Crystal; Space group; Case; expt.; Theory; Theoretical smallest direct gap [eV]
MgCl2; Pmma; sheet, 2 layers; bulk MgCl2 (R-3m): band gap = 9.2 eV; TPSS; 4.846